DFT results

Calculations on interstitial Ru in 4H-SiC (space group P63mc) (4H polytype, charge -1, spin 1/2, about C1 symmetry, nucleus: C with 4 Si at 1.85 to 1.89 Å, 4.7 Å from the atom with the most spin) with r2SCAN on HSE06 geometries yield a net spin on the atom (in its Voronoi cell) of 0.022 electrons. Calculations on Mg on Hf's site next to Si on Hf's site in HfZrO4 (space group Pc) (polar orthorhombic phase, Hf and Zr in alternate (001) planes, charge -1, spin 1/2, about C1 symmetry, nucleus: Si with 4 O at 1.60 to 1.69 Å and 1 Zr at 2.94 Å, part of the defect, 3.24 Å from the atom with the most spin) with PBEsol on HSE06 geometries (remark: this charge is never the stable one) yield a net spin on the atom (in its Voronoi cell) of 0.000 electrons. With HSE06 hybrid DFT, we obtain for the C-C pair (C_O–C_O) in ferroelectric orthorhombic hafnium oxide (charge -1, spin 1/2, on the O site with 4 Hf at a mean 2.18 Å and the O site with 4 Hf at a mean 2.18 Å, about C1 symmetry, nucleus: Hf with 6 O at 2.05 to 2.27 Å and 1 C at 2.33 Å, 3.56 Å from the atom with the most spin) (remark: the electron may be partly the host's own) a net spin on the atom (in its Voronoi cell) of 0.053 electrons, a net s spin on the atom (in its PAW sphere) of 0.002 electrons, a net p spin on the atom (in its PAW sphere) of 0.002 electrons and a net d spin on the atom (in its PAW sphere) of 0.041 electrons. Calculations on Cd incorporated on the Si sublattice (Cd_Si) in beta-silicon nitride (charge -1, spin 1/2, about Cs symmetry, nucleus: Si with 4 N at 1.64 to 1.77 Å, 3.61 Å from the atom with the most spin, mean of 2 alike) with HSE06 hybrid DFT yield a net spin on the atom (in its Voronoi cell) of 0.001 electrons, a net p spin on the atom (in its PAW sphere) of -0.001 electrons and a net d spin on the atom (in its PAW sphere) of 0.001 electrons. With r2SCAN on HSE06 geometries, we obtain for the Pt-Zn pair (Pt_Si–Zn_Si) in Si (silicon) (charge -1, spin 1/2, about Cs symmetry, nucleus: Si with 4 Si at 2.35 to 2.36 Å, 5.9 Å from the atom with the most spin, mean of 2 alike) (remark: sensitive to the k-mesh) a net spin on the atom (in its Voronoi cell) of 0.028 electrons. Calculations on the Cl-La pair (Cl_O–La_Zr) in monoclinic zirconia (charge -1, spin 1/2, on the O site with 3 Zr at a mean 2.09 Å, about C1 symmetry, nucleus: Zr with 7 O at 2.06 to 2.30 Å, 3.09 Å from the atom with the most spin) with DD-PBE0 on HSE06 geometries yield a net spin on the atom (in its Voronoi cell) of 0.181 electrons. With DD-PBE0 on HSE06 geometries, we obtain for Mn on Ga's site next to P on N's site in wurtzite GaN (space group P63mc) (charge +1, spin 3/2, about Cs symmetry, nucleus: Ga with 4 N at 1.92 to 1.98 Å, 2.89 Å from the atom with the most spin, mean of 2 alike) a net spin on the atom (in its Voronoi cell) of 0.005 electrons. With PBEsol on HSE06 geometries, we obtain for the Mg-Si pair (Mg_Al–Si_Al) in α-alumina (space group R-3c, rhombohedral) (charge +1, spin 1/2, about C1 symmetry, nucleus: Si with 6 O at 1.76 to 1.89 Å, part of the defect, 5.56 Å from the atom with the most spin) a net spin on the atom (in its Voronoi cell) of 0.000 electrons. With DD-PBE0 on HSE06 geometries, we obtain for Co incorporated on the La sublattice (Co_La) in hexagonal lanthanum oxide (space group P-3m1, trigonal) (charge -1, spin 3/2, about C3v symmetry, nucleus: Co with 4 O at 2.00 to 2.08 Å, part of the defect and with the most spin) a net spin on the atom (in its Voronoi cell) of 2.717 electrons. With r2SCAN on HSE06 geometries, we obtain for vanadium incorporated on the Hf sublattice in hafnon (hafnium silicate) (charge -2, spin 3/2, about C2v symmetry, nucleus: Si with 4 O at 1.60 to 1.64 Å, 3.49 Å from the atom with the most spin, mean of 2 alike) a net spin on the atom (in its Voronoi cell) of 0.003 electrons. With DD-PBE0 on HSE06 geometries, we obtain for N on Ge's site next to Si on Ge's site in diamond-cubic Ge (space group Fd-3m) (at the measured lattice, charge 0, spin 1/2, about Cs symmetry, nucleus: Ge with 3 Ge at 2.44 to 2.45 Å, with the most spin) a net spin on the atom (in its Voronoi cell) of 0.401 electrons. With PBEsol on HSE06 geometries, we obtain for Ru on Ga's site in zinc-blende GaP (space group F-43m) (charge -1, spin 1, about C3v symmetry, nucleus: Ru with 4 P at 2.27 to 2.32 Å, part of the defect and with the most spin) (remark: the ground state is unsure) a net spin on the atom (in its Voronoi cell) of 0.878 electrons.